Crystal & Case & Theory & Remark & Result \\
\hline
bare W(110) & reaction Hf(NMe2)4 → C8H23HfN4* + H* (by C-H scission; Hf(NMe2)4 = tetrakis(dimethylamido)hafnium) at a full inhibitor layer of 1,3-dimethylimidazol-2-ylidene (bound by IMe → C5H7N2* + ½ H2; 3.4 per nm²), less one molecule per cell,, 1.48 nm² cell & rev-vdW-DF2//r²SCAN+rVV10 & not checked against measurements & transition-state energy (relative to the separated reactants) -0.13 eV; activation barrier (from the adsorbed state) 0.73 eV; shift of the transition-state energy by the inhibitor (inhibited less uninhibited surface, each at its best site) 2.91 eV; reaction energy (from the separated reactants to the adsorbed products) -1.01 eV \\
amorphous HfO2 with 6.7 OH per nm² & reaction [I]* + HfCp(NMe2)3 → NMe2* + [I]Hf(C5H5)(NMe2)2 (HfCp(NMe2)3 = (cyclopentadienyl)tris(dimethylamido)hafnium) at a full inhibitor layer of iodoethane (bound by EtI → C2H5* + I*; 1.7 per nm²), 1.19 nm² cell & r²SCAN+rVV10 & not checked against measurements; from a constrained structure, not a true saddle; one patch of a glass that a learned potential made & transition-state energy (relative to the separated reactants) 0.14 eV; activation barrier (from the adsorbed state) 1.19 eV \\
amorphous SiO$_2$ surface bearing 4.1 OH groups per nm² & reaction O-H* + Hf(MeCp)2Me(OMe) → O-Hf(MeCp)2Me* + MeOH (Hf(MeCp)2Me(OMe) = methoxo(methyl)bis(methylcyclopentadienyl)hafnium) at a full inhibitor layer of bis(dimethylamino)dimethylsilane (bound by SiMe2(NMe2)2 + H* → SiC4H12N* + C2H7N; 2.1 per nm²), less one molecule per cell,, 1.45 nm² periodic slab model & rev-vdW-DF2//r²SCAN+rVV10 & not checked against measurements; one patch of a glass that a learned potential made; the reference layer relaxed to a lower form; the slab has a lower form & transition-state energy (relative to the separated reactants) 0.00 eV; activation barrier (from the adsorbed state) 0.85 eV; shift of the transition-state energy by the inhibitor (inhibited less uninhibited surface, each at its best site) 0.73 eV; reaction energy (from the separated reactants to the adsorbed products) -0.20 eV; reaction energy (from the separated reactants to the separated products) -0.20 eV \\
a-Si$_3$N$_4$ with 4.3 NH$_2$/nm² and 4.3 NH/nm² & reaction [C2H3O2]* + Ru(acac)3 → acac* + [C2H3O2]Ru(acac)2 (Ru(acac)3 = tris(acetylacetonato)ruthenium) at a full inhibitor layer of acetic acid (bound by AcOH + NH2* → C2H3O2* + NH3; 4.3 per nm²), 1.16 nm² periodic slab model & HSE06-D3(BJ)//r²SCAN+rVV10 & not checked against measurements; from a constrained structure, not a true saddle; its edge-sharing tetrahedra may be unusually reactive; one patch of a glass that a learned potential made; the slab has a lower form & transition-state energy (relative to the separated reactants) 3.50 eV \\
amorphous Al$_2$O$_3$ surface bearing 7.2 OH groups per nm² & reaction HfCpCl3 → Hf(C5H5)Cl2* + Cl* (with one of the surface's OH pulled off it and onto the Hf in the product's settled form; HfCpCl3 = trichloro(cyclopentadienyl)hafnium), 1.11 nm² periodic slab model & HSE06-D3(BJ)//r²SCAN+rVV10 & r2SCAN+rVV10 missed its lab check on barriers; one patch of a glass that a learned potential made; other bonds change too; the saddle may be that of another motion; the slab has a lower form & transition-state energy (relative to the separated reactants) -1.11 eV \\
clean Cu(111) & reaction CH3O3S* + H2O → MeSO3H + OH* at a full inhibitor layer of methanesulfonic acid (bound by MeSO3H → CH3SO3* + ½ H2; 5.4 per nm²), 1.48 nm² periodic slab model & rev-vdW-DF2//r²SCAN+rVV10 & r2SCAN+rVV10 missed its lab check on layers' densities and losses; other bonds change too & transition-state energy (relative to the separated reactants) 0.23 eV; reaction energy (from the separated reactants to the adsorbed products) -0.21 eV; reaction energy (from the separated reactants to the separated products) 0.70 eV; desorption energy of the gaseous product 0.91 eV \\
bare Ru(0001) & reaction HfCp(NMe2)3 → Hf(C5H5)(NMe2)2* + NMe2* (HfCp(NMe2)3 = (cyclopentadienyl)tris(dimethylamido)hafnium) at a full inhibitor layer of isopropanol (bound by iPrOH → C3H7O* + ½ H2; 3.8 per nm²), 1.57 nm² cell & r²SCAN+rVV10 & not checked against measurements; from a constrained structure, not a true saddle; the inhibitors move aside, over an unknown barrier & transition-state energy (relative to the separated reactants) 1.82 eV; activation barrier (from the adsorbed state) 2.49 eV; shift of the transition-state energy by the inhibitor (inhibited less uninhibited surface, each at its best site) 4.31 eV \\
amorphous organosilicate dielectric (SiCOH) with a CH$_2$ bridge fraction of 0.25 (model composition Si$_{32}$C$_{16}$O$_{48}$H$_{32}$) & reaction Si-O + H2 → Si-H + H-O of one molecule with one Si-O bond, arithmetic mean across 3 typical bonds & rev-vdW-DF2 on r²SCAN+rVV10 geometries & barely checked against measurements; the glass is a bond-switching model; probably about 0.2 eV too low, to judge by coupled cluster on molecules & transition-state energy (relative to the free gas and the empty glass) 2.70 eV; activation barrier (from the molecule's lowest state beside the bond) 2.78 eV \\
amorphous TiO$_2$ surface bearing 4.1 OH groups per nm² & reaction O-H* + MoO2Cl2 → O-MoO2Cl* + HCl at a full inhibitor layer of acetic acid (bound by AcOH + OH* → C2H3O2* + H2O; 4.1 per nm²), less one molecule per cell,, 1.46 nm² periodic slab model & r²SCAN+rVV10 & not checked against measurements; one patch of a glass that a learned potential made & transition-state energy (relative to the separated reactants) -0.25 eV; activation barrier (from the adsorbed state) 0.75 eV; shift of the transition-state energy by the inhibitor (inhibited less uninhibited surface, each at its best site) 0.62 eV; reaction energy (from the separated reactants to the adsorbed products) -0.69 eV; reaction energy (from the separated reactants to the separated products) -0.39 eV \\
bare Mo(110) & reaction Mo(PhEt)2 → C16H19Mo* + H* (by C-H scission; Mo(PhEt)2 = bis(ethylbenzene)molybdenum), 1.12 nm² cell & r²SCAN+rVV10 & this method missed its lab check on barriers; a lower path may exist; a structure isn't fully relaxed; crowded by its periodic images & transition-state energy (relative to the separated reactants) -3.53 eV \\
clean TiN(100) surface & reaction MoO2Br2 → MoO2Br* + Br* at a full inhibitor layer of butanethiol (bound by BuSH → C4H9S* + ½ H2; 5.6 per nm²), less one molecule per cell,, 1.78 nm² periodic slab model & rev-vdW-DF2//r²SCAN+rVV10 & not checked against measurements; from a constrained structure, not a true saddle; the inhibitors move aside, over an unknown barrier; the reference layer relaxed to a lower form; the top may be a constrained point on the way into the layer & transition-state energy (relative to the separated reactants) 0.16 eV; shift of the transition-state energy by the inhibitor (inhibited less uninhibited surface, each at its best site) 3.64 eV \\
hydrogenated amorphous silicon carbon nitride (SiCN:H) with 39 at.% H (model composition Si$_{36}$N$_{22}$C$_{28}$H$_{54}$) & reaction Si-CH3 + H2S → Si-SH + CH4 of one molecule with one Si-CH3 bond, one bond selected for low E$_{TS}$, r = 1.87 Å, θ(Si–C–X) = 111°/111°/112°, nearest neighbors of attacked Si: 1 N and 3 C, of leaving C: 3 H and 1 Si & r²SCAN on r²SCAN+rVV10 geometries & barely checked against measurements; the glass is a bond-switching model; probably about 0.2 eV too low, to judge by coupled cluster on molecules; the highest of 2 saddles; a higher saddle may lie on the way & transition-state energy (relative to the free gas and the empty glass) 1.63 eV; activation barrier (from the molecule's lowest state beside the bond) 1.61 eV \\